skutterudite IrP3: calculated and measured properties

Lattice constant a: expt.: 8.015 Å (skutterudite, 298 K) | calculated: r2SCAN 8.043 Å
Density: expt.: 7.36 g/cm³ (skutterudite, 298 K, X-ray density); 7.354 g/cm³ (x-ray) | calculated: r2SCAN 7.28 g/cm³